crystal & system & functional & remark & Al 2p3/2 binding energy shift relative to the substrate peak [eV] \\
\hline
bare, unpassivated amorphous Al$_{2}$O$_{3}$ & Al atom (in C2H6Al; bonded to 2 C, and to 2 O of the surface) of reacted AlMe2Cl (split into C2H6Al (on Al and O) and Cl (on Al)), coverage = 0.90/nm2 & HSE06 ΔSCF on r2SCAN+rVV10 geometries & its lab check passed, but had no case like this; one small patch, and a learned potential made the glass; other products may be lower & 0.02 \\